Computed values

| Compound | Space group | Method | CIE L* | a* coordinate in CIELAB color space | Colour coordinate b* | CIELAB chroma C* |
|---|---|---|---|---|---|---|
| NbNi2TeSe2 | P2_1/m | r²SCAN+rVV10 | 70 | -1 | 0.00 | 1 |
| SrRu2GeP | I4mm | r²SCAN | 69 | 0.00 | -3 | 3 |
| MgZn2Ga | Cmcm | r²SCAN | 88 | 0.00 | -4 | 4 |
| Sc2Zn3Al | P63/mmc | r²SCAN | 79 | -2 | 11 | 11 |
| MgPdCuAl | F-43m | r²SCAN | 73 | 31 | 3 | 31 |
| Sc4Bi3Te | Cmmm | r²SCAN+rVV10 | 71 | 0.00 | -1 | 1 |
| HfCo4Cu | F-43m | r²SCAN | 81 | 1 | 6 | 6 |
| Ba2Pd2Cu | C2/c | r²SCAN | 72 | 2 | 1 | 3 |
| ScZrSn | P4/nmm | r²SCAN | 79 | -5 | 7 | 8 |
| ScMg3Pd12 | P4/mmm | r²SCAN | 80 | -2 | -4 | 4 |
| Ni5Ga2Sb | I4/mmm | r²SCAN | 78 | 1 | 12 | 12 |
| La2ScRh4Ga3 | P-4m2 | r²SCAN | 77 | -2 | 0.00 | 2 |
| TiCrMn | Imma | r²SCAN | 83 | 0.00 | 2 | 2 |
| In2GaSn3 | C2/m | r²SCAN | 96 | 0.00 | 0.00 | 0.00 |
| Ca3Au4Zn4 | Immm | r²SCAN | 85 | 4 | 3 | 5 |
| CaCo2C2 | I4/mmm | r²SCAN | 75 | -2 | 5 | 6 |